Computed values

Task: estimate the HSE06 hybrid DFT result for a Hf atom (bonded to 5 O at 1.89 to 2.20 Å; 2.8 Å into the amorphous HfO2 from the SiO2/HfO2 interface nearest the channel's lower face) in a stack of HfO2/SiO2 bilayer on (001)-oriented Si0.5Ge0.5 epitaxially strained to the Si lattice (remark: one small model of the interface; the alloy is an ordered stand-in).
Answer: IAO partial charge on Hf in the ground state 1.59 e

Task: estimate the HSE06 hybrid DFT result for a Hf atom (bonded to 5 O at 1.89 to 2.37 Å; 1.7 Å from the defect's centre; 0.5 Å into the amorphous HfO2 from the interface) at an O vacancy (charge 0; 0.5 Å into the amorphous HfO2 from the interface) in a stack of a-HfO2/a-Al2O3 stack (remark: one small model of the interface).
Answer: IAO partial charge on Hf in the ground state 1.34 e